## a-InGaZnO<sub>4</sub> cooled at a rate of 3 × 10¹² K/s, O atom (bonded to 2 In and 2 Ga at 1.99 to 2.24 Å), pristine, quenched model 8
LAK on r2SCAN geometries results
remark: such values missed their lab check; a learned potential made the glass; the sign means little, as η is near 1
C_Q (e²qQ/h) of ¹⁷O: 1.87 MHz